DFT results

Calculations on strontium-doped HfO2, antipolar orthorhombic phase (Pbca), 3.12% of cation sites doped, 1.56% of oxygen sites vacant as compensation (epitaxially strained to the (111) plane of the polar phase at +1% biaxial strain, in its own lowest-energy orientation, single Hf31SrO63 SQS) with HSE06 on r2SCAN+rVV10 geometries (remark: not checked against measurements) yield a calculated energy band gap (counting any defect levels) of 5.88 eV.
Calculations on rutile TiO2 with 2 Ti replaced by Al and 1 oxygen vacancy in a supercell of 8 formula units (lowest-energy arrangement considered, -2% biaxial epitaxial strain, (110) film, space group Cm, No. 8) with HSE06 on r2SCAN+rVV10 geometries (remark: not checked against measurements) yield a calculated energy band gap of 3.83 eV.